Simulation summary

Task: estimate the transition-state theory on ωB97M-V//r2SCAN+rVV10 result for the reaction O-H* + Ru(EtCp)(NC4H4) → O-Ru(EtCp)* + pyrrole (Ru(EtCp)(NC4H4) = (ethylcyclopentadienyl)(pyrrolyl)ruthenium) at a full inhibitor layer of bis(dimethylamino)dimethylsilane (bound by SiMe2(NMe2)2 + H* → SiC4H12N* + C2H7N; 2.1 per nm²), less one molecule per cell, on amorphous SiO2 with 4.1 OH/nm² (1.45 nm² surface unit cell, gas-phase pressure of 10 Pa) (remark: not checked against measurements; no saddle was found; one patch of a glass that a learned potential made; the products lie above the transition state; the reference layer relaxed to a lower form; the slab has a lower form; with estimated vibrations).
Answer: log10 of the site-normalized net reaction rate in s⁻¹ at 150 °C, with competing channels neglected -10.5, log10 of the site-normalized net reaction rate in s⁻¹ at 250 °C, with competing channels neglected -7.8 and log10 of the site-normalized net reaction rate in s⁻¹ at 350 °C, with competing channels neglected -6.0

Task: estimate the DFT (LDA) result for anatase-type TiO2 ((101) film, +3% epitaxial strain, C2/m phase, ideal anatase axes) (remark: not checked against measurements).
Answer: lattice parameter a 3.671 Å, b 3.855 Å, c-axis lattice constant 9.683 Å, V_cell/Z 34.23 Å3 and largest departure of a unit-cell angle from 90° 2.1 deg

Q: What does rev-vdW-DF2 give for CCHCHCHCC adsorbed on the Si-terminated TiSi(210) surface (b < c < a) (remark: this method missed its lab check)?
A: The ΔE_form (ref. CH4(g) and H2(g)) is 7.34 eV.

Task: estimate the r2SCAN+rVV10 result for a surface O atom (bonded to 3 Hf, and to Hf of the adsorbate; 1.0 Å below the adsorbate-free surface's top heavy atom) beside the adsorbed product of the step O-H* + O-Hf(OMe)3* → (O)2Hf(OMe)2* + MeOH (earlier: Hf(OMe)4 monomer binds at O-H and loses OMe as MeOH) on hydroxylated (-111) surface of monoclinic HfO2 with 2.3 terminal and 2.3 bridging OH groups per nm² (adsorbed at an areal density of 0.76/nm²) (remark: the product may have lower forms).
Answer: smallest bond length d(O–Hf) 2.09 Å, O-Hf bond length (max) 2.41 Å and bond length between surface O and adsorbate Hf 2.24 Å

Task: estimate the r2SCAN+rVV10 result for two paired substitutional Sc on Ga sites at the 180° domain boundary on the (10-10) plane in wurtzite GaN (zigzag IDB*, q = 0, defect sites (0.333, 0.667, 0) and (-0.333, 0.333, -0.5) in the nonpolar parent cell, 1 defect per 99 Å²).
Answer: shortest Sc bond length at the most stable site at the domain wall 2.04 Å, Sc Bader charge at the energetically favoured wall site 1.89 e, minimum bond length at Sc in the domain where the defect is lowest in energy 2.05 Å and Bader atomic charge of Sc in the domain where it is most stable 1.89 e

Task: estimate the LDA on PBEsol geometries result for a random distribution of aluminum vacancies in IrAl in Pm-3m (c = 2.8/100 per lattice site, or 6% relative to Al sites only).
Answer: N(E_F) 0.099 states/(eV atom)

Q: What does DFT-PBEsol give for tetragonal (P42/nmc) Hf0.5Zr0.5O2 co-doped with 12.5 at.% Al and 6.25 at.% W (cation basis) (unstressed, disorder represented by a single Hf13Zr13Al4W2O64 quasirandom cell) (remark: the same calculation in r2SCAN+rVV10 missed its lab check; the tetragonal cell is distorted, and is tetragonal only on average)?
A: The one third of the trace of the static dielectric tensor at fixed strain is 31.9, the lowest eigenvalue of the clamped static dielectric tensor is 19.6, the intermediate principal static dielectric constant at constant strain is 31.4 and the maximum principal static dielectric constant, strain-clamped is 44.7.

Q: What does optB88-vdW//rev-vdW-DF2 give for the reaction cyclo[C(CH2CH3)(SiH)CHCHCHCH]* → cyclo[C(CH2CH3)(Si)CHCHCHCH]* + H* on Ni/Si-terminated NiSi(010) (axes b < a < c) (remark: the same calculation in rev-vdW-DF2 missed its lab check)?
A: The activation barrier relative to the adsorbed reactant is 0.51 eV.

Task: estimate the transition-state theory on rev-vdW-DF2//r2SCAN+rVV10 result for bis(ethylbenzene)molybdenum adsorbed on a full inhibitor layer of pyridine (bound by pyridine → C5H4N* + ½ H2; 4.6 per nm²), less one molecule per cell, on Mo(110) (clean surface) (1.54 nm² surface unit cell, gas-phase pressure of 10 Pa) (remark: not checked against measurements; a structure isn't fully relaxed; with estimated vibrations).
Answer: log10(θ) at adsorption-desorption equilibrium for the intact molecule, 250 °C, reactions ignored -10.3

Q: What does DFT-r2SCAN give for an H atom (neighbours Ga at 1.56 Å (which has 3 O), Ga at 2.12 Å (4 O); nearest O at 2.34 and 2.35 Å) at interstitial H (charge -1; as H on metal; nearest metals Ga at 1.6 Å, Ga at 2.1 Å, Ga at 3.1 Å, In at 3.2 Å and In at 3.2 Å) in amorphous mixed oxide of indium, gallium and zinc in the atomic proportions 3:1:1 (remark: such values missed their lab check, which had only other elements; a learned potential made the glass; usually not the lowest form at this charge)?
A: The nuclear quadrupole coupling constant C_Q of ²H is 0.083 MHz and the asymmetry η_Q of the quadrupole coupling tensor is 0.11.

Task: estimate the r2SCAN+rVV10 result for the reaction Si2H6(g) → SiH3* + SiH3* (dissociative adsorption) at two neighbouring rebonded atoms at a step's foot (bare Ge and bare Ge) on stepped Si(001)-(2×1) with rebonded SB steps, H-terminated except at the reaction site (cell cross-section 4.73 nm² parallel to the surface).
Answer: distance between Si and Ge at the transition state, the shorter of two bonds the reaction forms 2.88 Å, TS bond distance Si-Ge, longer of the two bonds formed in the reaction 3.00 Å, R(Si-Si) in the transition-state geometry, bond broken 2.41 Å and lower bound on the imaginary vibrational wavenumber of the transition state 88 cm⁻¹

Task: estimate the LAK on r2SCAN geometries result for an O atom (neighbours Zn at 1.93 Å (which has 4 O), Zn at 1.95 Å (4 O), Zn at 1.95 Å (4 O), Zn at 2.31 Å (5 O); 2.36 Å from the defect) with the most spin in its sphere at interstitial H (charge 0; as H on metal; nearest metals Zn at 1.8 Å, Zn at 2.0 Å, In at 2.4 Å, Zn at 2.6 Å and In at 3.0 Å) in amorphous mixed oxide of indium, gallium and zinc in the atomic proportions 1:1:4 (remark: a learned potential made the glass; the structure isn't a minimum in HSE06; this form is never the stable one in HSE06).
Answer: s-orbital spin population in the atom's PAW sphere 0.005 electrons and p-orbital spin population in the atom's PAW sphere 0.205 electrons

Q: What does DD-PBE0 give for N on O's site in amorphous Ga-Zn oxide (Ga:Zn = 1:5) (at an O site originally bonded to Zn at 1.93 Å, Zn at 1.95 Å, Zn at 1.95 Å, Zn at 2.02 Å) (remark: a learned potential made the glass; not checked against measurements, and a related check on crystals missed; one site in one model)?
A: The transition level (1-/1+) below E_c is 1.79 eV and the transition level (1-/1+) above E_v is 1.77 eV.

Task: estimate the DFT-HSE06 result for O vacancy with 2 added H atoms near the amorphous Al2O3/amorphous InGa3Zn2O8 interface (within non-crystalline Al2O3, 0.4 Å from interface no. 2) (remark: one site in one model).
Answer: total spin magnetization in charge state 0 0.00 μB

Task: estimate the transition-state theory on ωB97M-V//r2SCAN+rVV10 result for Mo(C6H6)2 adsorbed on hydroxylated monoclinic ZrO2(-111) with 4.5 bridging OH nm⁻² (1.33 nm² surface unit cell, gas-phase pressure of 10 Pa) (remark: not checked against measurements; a structure isn't fully relaxed).
Answer: log10(θ) at adsorption-desorption equilibrium for the intact molecule, 250 °C, reactions ignored -3.8

Q: What does LAK on r2SCAN geometries give for an O atom (bonded to 2 Ga and 1 Zn at 1.84 to 1.94 Å) in InGaZnO4 quenched into the amorphous state at 270 K ps⁻¹ (no defects, quench #6) (remark: such values missed their lab check; a learned potential made the glass)?
A: The ¹⁷O C_Q is 5.13 MHz.